DFT results

crystal; case; method; remark; TS energy shift, covered minus clean surface, gas-referenced [eV]
step Si2H6* + F* -> SiH3SiH2* + HF* on Si-terminated C54 TiSi2(111) at 15.4 F per nm² precoverage; 1.36 nm² cell; optB88-vdW//rev-vdW-DF2; "the same calculation in rev-vdW-DF2 missed its lab check on clean surfaces' barriers; the layer has a lower arrangement that the search missed; the surface itself rearranges; the layer rearranges into a lower form than its reference; may include a further rebuilding of the surface; it binds differently on the clean surface"; 0.47
the reaction CH3CH(CH3)OH* → CH3CH(CH3)O* + H* on Ir(111) precovered with 1.9 hfac per nm²; 1.61 nm² cell, hfac: hexafluoroacetylacetonate; RPBE//rev-vdW-DF2; the clean surface's cell may differ in width; 0.38
reaction Al(CH3)2Cl* → Al(CH3)2* + Cl* on Al-terminated RuAl(100) precovered with 1.9 chd per nm²; 1.61 nm² cell, chd: 1,3-cyclohexadiene; r2SCAN+rVV10//rev-vdW-DF2; "the same calculation in rev-vdW-DF2 missed its lab check on clean surfaces' barriers; the clean surface's cell may differ in width"; -0.06
the reaction MoOCl4* → MoCl4* + O* on Mo(110) precovered with 10.7 CO per nm²; 1.12 nm² cell; optB88-vdW//rev-vdW-DF2; "the same calculation in rev-vdW-DF2 missed its lab check on clean surfaces' barriers; the layer rearranges into a higher form than its reference, and a lower one may exist; only an estimate, as no saddle converged; it binds differently on the clean surface"; 5.63